Simulation summary

Crystal	Symmetry	System	Theory	Average distance d_avg from V to the 8 nearest atoms [angstrom]
Mg2TiVIr2Zn2	Pmn21	2 + 2 superlattice	r²SCAN	2.643